## an extra H atom in amorphous Ta4N, in one cell, at the most stable site, with nearby atoms Ta 1.96, Ta 2.00, Ta 2.05, Ta 2.06 Å away, without zero-point energy
DFT (r2SCAN) results
remark: not checked against measurements; a learned potential made the glass
solution energy at the most stable site (per atom, from H2 gas): -0.61 eV

## alpha-germanium, Si_Ge–C_Ge center, at the measured lattice, charge 0, C3v symmetry, local vibrational mode: the highest of 4, mainly a stretch of Si-C
DFT (r2SCAN) results
isotope shift of the harmonic wavenumber (¹³C in place of ¹²C at the defect's C): -18.8 cm-1
isotope shift of the harmonic wavenumber (³⁰Si in place of ²⁸Si at the defect's Si): -2.8 cm-1

## SnF4 (001) surface, reaction Sn(HCOO)3* + F* → Sn vacancy + SnF(HCOO)3(g) at a top Sn atom (originally bonded to 6 F), 1.65 nm² cell
RPBE//r2SCAN+rVV10 results
remark: not checked against measurements
desorption energy of the etch product: 0.28 eV

## XeF2 on GaN(0001), top Ga atoms three-quarters OH-terminated and one-quarter H2O-terminated, coverage 0.95 per nm², intact
rev-vdW-DF2//r2SCAN+rVV10 results
remark: not checked against measurements; the slab has an unscreened polarization field; the surface is metastable, as it has a lower form; at best metastable, as a reacted form is lower in r2SCAN+rVV10
adsorption energy (negative if bound): -0.34 eV

## β-Si3N4(0001) with surface densities of 6.0 nm⁻² for OH and 6.0 nm⁻² for NH, band of the symmetric N-C stretch of CH3 bonded to N (3 modes per cell) at the reacting site after the step O-H* + Hf(NMe2)4 → O-Hf(NMe2)3* + HNMe2, 1.5 nm² cell
r2SCAN+rVV10 results
remark: the product may have lower forms
mean length of the stretching bonds: 1.452 Å
Cartesian force constant between the bond's two atoms (along the bond): 20.2 eV/Å²
share of the named motion in the band: 69 %

## third transition state in the aqueous cleavage of the Ti-N bond of Ti(NH2)3-NHTi(NH2)3 (a cluster model of a nitrogen-rich nitride of Ti) by H2O2 (keeping its O-O bond), 3 further explicit waters, etchant at 1 mol/L, a path on which the metal first binds the new group; at this point: Ti-O forms
B3LYP-D4/C-PCM results
Ti-N distance (bond to the leaving group): 2.126 Å
magnitude of the imaginary frequency: 148 cm-1
Ti-O distance (forming bond): 2.543 Å
angle between the forming bond and the bond to the leaving group: 85 degrees

## first transition state in the aqueous oxidation of the Ge-Si bond of Ge(OH)-Si at a corner of a ten-atom cage cut from silicon and capped with H, as on a (111) face, with Si elsewhere (a cluster model of SiGe) by HO2⁻, 3 further explicit waters, etchant at 1 mol/L, multistep oxidation; at this point: Si-O forms
B3LYP-D4/C-PCM results
Ge-Si distance (bond to the leaving group): 2.404 Å
magnitude of the imaginary frequency: 31 cm-1

## (2×1)-reconstructed Si0.5Ge0.5(100) surface with each dimer atom terminated by one hydrogen atom, etch step (*Ge)(*Si)Ge(OH)2 + H2O(g) → (*Si)Ge(OH)3 + *GeH (H2O breaking the Ge-Ge back bond; once the site has reacted with 1 H2O), at the Ge that starts bonded to O at 1.79, O at 1.80, Si at 2.40 and Ge at 2.44 Å, whose 2.44 Å bond breaks, 1.22 nm² cell
transition-state theory on HSE06-D3(BJ)//r2SCAN+rVV10 with a ωB97M-V cluster correction results
remark: r2SCAN+rVV10 missed its lab check on barriers; one random arrangement of the alloy
log10 of the rate of crossing the barrier in s⁻¹ (from the gas at 1 Torr, per free site, 25 °C): -19.4
log10 of the rate of crossing the barrier in s⁻¹ (from the gas at 1 Torr, per free site, 250 °C): -10.1
log10 of the rate of crossing the barrier in s⁻¹ (from the gas at 1 Torr, per free site, 600 °C): -5.0
log10 of the rate constant of crossing the barrier in s⁻¹ (from the adsorbed state, 25 °C): -15.5
log10 of the rate constant of crossing the barrier in s⁻¹ (from the adsorbed state, 250 °C): -3.5
log10 of the rate constant of crossing the barrier in s⁻¹ (from the adsorbed state, 600 °C): 2.9

## alpha-aluminium oxide (R-3c), point defect Cr_Al, charge -1, spin 2, about C1 symmetry, nucleus: Cr with 6 O at 1.97 to 2.20 Å, part of the defect and with the most spin
hybrid DFT (HSE06) results
remark: transition-metal guests' couplings missed their lab check; the orbital term is left out, and may be large
isotropic ⁵³Cr hyperfine coupling a: 31.9 MHz
axial ⁵³Cr hyperfine coupling b (A∥ = a + 2b): 6.99 MHz

## monoclinic ZrO2 (P21/c), Y on Zr's site, net spin 1 μB at charge 0 and 0 μB at charge -1
hybrid DFT (HSE06) results
remark: the same atoms are lower as another defect; the host also self-traps holes; such energies were too low in their lab check
vertical photoionization energy (hole release from charge 0): 1.80 eV

## interfacial Mo in the Rh(111)/Ta-TaN(0001) coincidence interface (Ta-terminated TaN, WC structure type), one solute atom per 1.00 nm², matched at 16:13 surface cells, rotated by 13.9°, TaN strained by 1.5% and 1.5%
DFT (r2SCAN) results
remark: this method missed its lab check; an idealized interface, with no sites tried inside the TaN; the host has moments that may be an artifact; the conductor would break within itself first
Rice-Wang change in the work of separation per solute atom (negative if embrittling) (solute on the Rh fracture surface): -0.49 eV
change in the work of separation per area (solute on the Rh fracture surface): -0.08 J/m²

## low-cristobalite SiO2(101) with surface fluorine at an areal density of 4.9 nm⁻², surface Si atom (bonded to F and 3 O, and to N of the adsorbate; 1.3 Å below the adsorbate-free surface's top heavy atom) beside intact adsorbed N2H4, coverage 0.61 per nm²
r2SCAN ΔSCF on r2SCAN+rVV10 geometries results
remark: its lab check passed, but had no case like this
core-level Si 2p3/2 binding energy (from the vacuum level of the adsorbate-free surface, calibrated to one measured line): 109.90 eV
core-level Si 2p3/2 binding-energy shift (relative to the substrate's own line): 0.12 eV
initial-state part of the Si 2p3/2 shift (relative to the substrate's own line): 0.16 eV
final-state (screening) part of the Si 2p3/2 shift (relative to the substrate's own line): -0.04 eV

## 3C-carborundum (F-43m), point defect Pt_Si, 3C polytype, charge -1, spin 3/2, about Td symmetry, nucleus: Pt with 4 C at 2.07 Å, part of the defect and with the most spin
DD-PBE0 on HSE06 geometries results
net spin on the atom (in its Voronoi cell): 0.841 electrons

## indium zinc oxide (amorphous, 1 In per 5 Zn), O atom (bonded to 2 In and 2 Zn; 2.68 Å from the defect) at an O vacancy holding two H (charge 0; as two H on metals; the missing O was bonded to 2 In and 2 Zn; nearest metals Zn at 1.9 Å, In at 2.2 Å, In at 2.5 Å, Zn at 2.7 Å and Zn at 3.6 Å)
DFT (r2SCAN) results
remark: not checked against measurements; a learned potential made the glass; with the core hole its sign may differ
initial-state O 1s binding-energy shift (relative to its element's mean in the defect-free film): 0.01 eV
initial-state O 1s binding-energy shift (relative to the same atom without the defect): -0.15 eV

## w-aluminium nitride, V_Al–Si_Al center, charge 0, spin 1, about C1 symmetry, nucleus: Al with 4 N at 1.87 to 1.89 Å, 3.79 Å from the atom with the most spin, mean of 2 alike
r2SCAN on HSE06 geometries results
remark: the isotropic part lacks core polarization
isotropic ²⁷Al hyperfine coupling a: -13.9 MHz
axial ²⁷Al hyperfine coupling b (A∥ = a + 2b): 0.43 MHz

## boron nitride (BN) (P63/mmc), layered hexagonal structure, in shear on (10-10) along [-12-10], other stresses relaxed
r2SCAN+rVV10 results
remark: past the first instability in r2SCAN+rVV10
distance between the B-N neighbours that the load stretches most (at 24.5% shear strain): 1.557 Å
distance between the B-N neighbours that the load stretches most (at 28% shear strain): 1.577 Å
distance between the B-N neighbours that the load stretches most (at 31.5% shear strain): 1.600 Å
distance between the B-N neighbours that the load stretches most (at 35% shear strain): 1.625 Å
distance between the B-N neighbours that the load stretches most (at 38.5% shear strain): 1.658 Å
distance between the B-N neighbours that the load stretches most (at 42% shear strain): 1.686 Å